First-principles data

Fe2Co2Cu5Au3 [Cm], -1.5% biaxial strain in the (001) plane, other dimensions held by GGA-PBEsol → total magnetic moment per atom 0.7 Bohr magnetons per atom
Fe2CoMn3 intermetallic [P2/m], in the unit cell of Fe2CoPt3 by HSE06 → total magnetic moment per atom 3.3 Bohr magnetons per atom
Sc2MnAg intermetallic [P4/mmm] by PBEsol+SOC → total magnetic moment per atom 0.2 Bohr magnetons per atom
Ni2Cu4Al [R3m], -2.4% biaxial strain in the (0001) plane by OFR2 → total magnetic moment per atom 0.1 Bohr magnetons per atom
gadolinium cobalt germanide GdCo2Ge2 [I4/mmm] by MS0 → total magnetic moment per atom 0.0 Bohr magnetons per atom
USbBi [P4/nmm] by r²SCAN+SOC → total magnetic moment per atom 0.7 Bohr magnetons per atom
W2CoPt9 intermetallic [P4/mmm] by HISS → total magnetic moment per atom 0.1 Bohr magnetons per atom
ScTa4Fe5 intermetallic [P4/mmm] by MS-B86bl → total magnetic moment per atom 0.3 Bohr magnetons per atom